DFT results

Within r²SCAN, Al2CoMn [P4/mmm, no. 123] is found to have an optical reflectivity R at 450 nm of 44 %, an optical reflectivity R at 550 nm of 45 %, an optical reflectivity R at 633 nm of 46 % and an optical reflectivity R at 650 nm of 47 %. Au3CaSi [P4/nmm, no. 129] was studied in r²SCAN, where its optical reflectivity R at 450 nm equals 54 %, its optical reflectivity R at 550 nm equals 56 %, its optical reflectivity R at 633 nm equals 63 % and its optical reflectivity R at 650 nm equals 64 %. Al8Pt3Sc3 [C2/m, no. 12] was studied in r²SCAN, where its optical reflectivity R at 450 nm equals 49 %, its optical reflectivity R at 550 nm equals 51 %, its optical reflectivity R at 633 nm equals 55 % and its optical reflectivity R at 650 nm equals 56 %. Within r²SCAN, Al3Gd3Ge2Rh [P-62m, no. 189] is found to have an optical reflectivity R at 450 nm of 48 %, an optical reflectivity R at 550 nm of 48 %, an optical reflectivity R at 633 nm of 50 % and an optical reflectivity R at 650 nm of 50 %. Ca3Ag2Zn2Sb4 [P-3m1] was studied in r2SCAN+rVV10, where its optical reflectivity R at 450 nm equals 53 %, its optical reflectivity R at 550 nm equals 52 %, its optical reflectivity R at 633 nm equals 45 % and its optical reflectivity R at 650 nm equals 44 %. Ca5Cu2Sn5 [Immm, no. 71] was studied in r²SCAN, where its optical reflectivity R at 450 nm equals 52 %, its optical reflectivity R at 550 nm equals 47 %, its optical reflectivity R at 633 nm equals 44 % and its optical reflectivity R at 650 nm equals 44 %. Within r²SCAN, Co3RuSb8 [P2/m, no. 10] is found to have an optical reflectivity R at 450 nm of 55 %, an optical reflectivity R at 550 nm of 54 %, an optical reflectivity R at 633 nm of 50 % and an optical reflectivity R at 650 nm of 50 %. Ag2Au4Zn [Cmmm, no. 65] was studied in r²SCAN, where its optical reflectivity R at 450 nm equals 57 %, its optical reflectivity R at 550 nm equals 81 %, its optical reflectivity R at 633 nm equals 89 % and its optical reflectivity R at 650 nm equals 90 %.